We ran r2SCAN+rVV10 on the etch step SOCl2(g) → Cl (on 1 Ge) + SOCl (on 1 Ge and 1 O) (SOCl2 breaking its S-Cl bond) on bare rutile GeO2(110) (1.07 nm² cell) (remark: sensitive to the slab's thickness; charges from the smooth valence density) and found that its Bader charge of the reacting Ge atom at the transition state is 2.46 e, its Bader charge of the reacting O atom at the transition state is -1.22 e, its Bader charge of the reacting S atom at the transition state is 1.83 e and its Bader charge of the reacting Cl atom at the transition state is -0.42 e.